First-principles data

Ca3Pd2 [R-3] by r²SCAN -> spectral width of the hyperbolic regime 0.00 eV, average interband ε₂ between 800 and 2500 nm 36
Mg3Pd2Sn3 [Cmcm] by r²SCAN -> spectral width of the hyperbolic regime 0.00 eV, average interband ε₂ between 800 and 2500 nm 31
HfTaCAs [P63mc] by r²SCAN -> spectral width of the hyperbolic regime 0.00 eV, average interband ε₂ between 800 and 2500 nm 38
V5Mo2Al [I4/mmm] by r²SCAN -> spectral width of the hyperbolic regime 0.00 eV, average interband ε₂ between 800 and 2500 nm 56